Computed values

Compound  System  Theory  Remark  Electric quadrupole coupling constant C_Q of the O-17 nucleus [MHz]
amorphous InGaZnO4 of low density (5.53 g/cm³)  O atom (bonded to 1 In, 1 Ga and 1 Zn; 2.83 Å from the defect) at an O vacancy (charge +2; the missing O was bonded to 2 In, 1 Ga and 1 Zn; nearest metals Zn at 2.2 Å, In at 2.5 Å, In at 2.6 Å, Ga at 3.0 Å and Ga at 3.3 Å)  HSE06 on r²SCAN geometries  such values missed their lab check; a learned potential made the glass; includes a lasting rearrangement of the glass  5.62